Calculated properties

amorphous hydrogenated silicon carbonitride (a-SiCN:H) containing 39 at.% hydrogen (Si36N22C28H54 model), one Xe atom / transition-state theory on r²SCAN+rVV10 (remark: not checked against measurements; the glass is a bond-switching model; uncertain by an order of magnitude or more; a real film may be far more permeable) / 5-cell median of log₁₀ permeability at 25 °C in the dilute limit, with permeability in mol·m/(m²·s·Pa): -39.5 / 5-cell median of log₁₀ permeability at 200 °C in the dilute limit, with permeability in mol·m/(m²·s·Pa): -30.3 / 5-cell median of log₁₀ permeability at 400 °C in the dilute limit, with permeability in mol·m/(m²·s·Pa): -25.5
organosilicate glass (SiCOH) with 25% of its bridges as Si-CH2-Si (Si32C16O48H32 model), one CO2 molecule, at one cell's bottleneck, in a ring of 8 Si, 2 C and 6 O atoms, centred 2.06 Å from the nearest atom of the undisturbed glass, closest contact C to H 2.25 Å / transition-state theory on r²SCAN+rVV10 (remark: not checked against measurements; the glass is a bond-switching model; may hold only below about 10^4 Pa; uncertain by an order of magnitude or more; a real film may be far more permeable) / log10 of that cell's dilute-gas permeability in mol/(m s Pa) at 25 °C: -25.6
amorphous SiO2 of low density, one Kr atom / transition-state theory on PBE0-D3(BJ) on r²SCAN+rVV10 geometries (remark: not checked against measurements; the glass is a bond-switching model; uncertain by an order of magnitude or more; a real film may be far more permeable) / 5-cell median of log₁₀ permeability at 200 °C in the dilute limit, with permeability in mol·m/(m²·s·Pa): -15.7 / 5-cell median of log₁₀ permeability at 400 °C in the dilute limit, with permeability in mol·m/(m²·s·Pa): -15.2 / 5-cell median of log₁₀ permeability at 900 °C in the dilute limit, with permeability in mol·m/(m²·s·Pa): -14.6
hydrogenated amorphous silicon carbide (SiC:H) with 42% H (modelled as Si40C44H60), one HF molecule / transition-state theory on rev-vdW-DF2 on r²SCAN+rVV10 geometries (remark: not checked against measurements; the glass is a bond-switching model; uncertain by an order of magnitude or more; a real film may be far more permeable) / 5-cell median of log₁₀ permeability at 200 °C in the dilute limit, with permeability in mol·m/(m²·s·Pa): -24.0 / 5-cell median of log₁₀ permeability at 400 °C in the dilute limit, with permeability in mol·m/(m²·s·Pa): -21.2
sp²-bonded a-BN, one Xe atom / transition-state theory on r²SCAN on r²SCAN+rVV10 geometries (remark: not checked against measurements; the glass is a bond-switching model; uncertain by an order of magnitude or more; a real film may be far more permeable) / 5-cell median of log₁₀ permeability at 25 °C in the dilute limit, with permeability in mol·m/(m²·s·Pa): -103.0 / 5-cell median of log₁₀ permeability at 200 °C in the dilute limit, with permeability in mol·m/(m²·s·Pa): -70.2 / 5-cell median of log₁₀ permeability at 400 °C in the dilute limit, with permeability in mol·m/(m²·s·Pa): -53.6
amorphous SiO2 with one OH group to six Si (modelled as Si36O75H6), one N2 molecule, at one cell's bottleneck, in a ring of 7 Si and 7 O atoms, centred 2.06 Å from the nearest atom of the undisturbed glass, closest contact N to H 2.26 Å / transition-state theory on r²SCAN+rVV10 (remark: not checked against measurements; the glass is a bond-switching model; uncertain by an order of magnitude or more; a real film may be far more permeable) / log10 of that cell's dilute-gas permeability in mol/(m s Pa) at 25 °C: -40.5 / log10 of that cell's dilute-gas permeability in mol/(m s Pa) at 200 °C: -31.3 / log10 of that cell's dilute-gas permeability in mol/(m s Pa) at 400 °C: -26.5
phosphosilicate glass (P/Si molar ratio 0.125, simulated as Si32P4O74), one Ar atom / transition-state theory on rev-vdW-DF2 on r²SCAN+rVV10 geometries (remark: not checked against measurements; the glass is a bond-switching model; uncertain by an order of magnitude or more; a real film may be far more permeable) / 5-cell median of log₁₀ permeability at 25 °C in the dilute limit, with permeability in mol·m/(m²·s·Pa): -34.7 / 5-cell median of log₁₀ permeability at 200 °C in the dilute limit, with permeability in mol·m/(m²·s·Pa): -27.1 / 5-cell median of log₁₀ permeability at 400 °C in the dilute limit, with permeability in mol·m/(m²·s·Pa): -23.2 / 5-cell median of log₁₀ permeability at 900 °C in the dilute limit, with permeability in mol·m/(m²·s·Pa): -19.3
amorphous hydrogenated silicon carbonitride (a-SiCN:H) containing 21 at.% hydrogen (Si46N32C26H28 model), one Kr atom, one cell's bottleneck, 9 Si/4 C/5 N ring, center 1.28 Å from nearest pristine-glass atom, min. contact 2.17 Å (Kr–H) / transition-state theory on r²SCAN+rVV10 (remark: not checked against measurements; the glass is a bond-switching model; uncertain by an order of magnitude or more; a real film may be far more permeable) / log10 of that cell's dilute-gas permeability in mol/(m s Pa) at 25 °C: -73.6 / log10 of that cell's dilute-gas permeability in mol/(m s Pa) at 200 °C: -51.7 / log10 of that cell's dilute-gas permeability in mol/(m s Pa) at 400 °C: -40.7